{"formula": "clean m-HfO2(-111)", "case": "Cl atom (in Cl3Ti; bonded to Ti) of the adsorbed product of the step TiCl3* → TiCl2* + Cl* (earlier: TiCl4 dissociates at its bond to Cl), adsorbed at a surface density of 0.76 × 10¹⁴ per cm²", "xc": "HSE06 ΔSCF on r²SCAN+rVV10 geometries", "remark": "not checked against measurements; the product may have lower forms", "Cl 2p3/2 binding energy minus that of Cl bonded to Ti in gaseous TiCl4 [eV]": -1.98}
{"formula": "clean β-Si3N4(10-10) surface", "case": "Cl atom (bonded to B) of intact adsorbed BCl3, adsorbed at a surface density of 0.76 × 10¹⁴ per cm²", "xc": "PBEsol ΔSCF on r²SCAN+rVV10 geometries", "remark": "not checked against measurements; at best metastable, as a reacted form is lower; a bond of the surface opens", "Cl 2p3/2 binding energy minus that of Cl bonded to B in gaseous BCl3 [eV]": -0.52}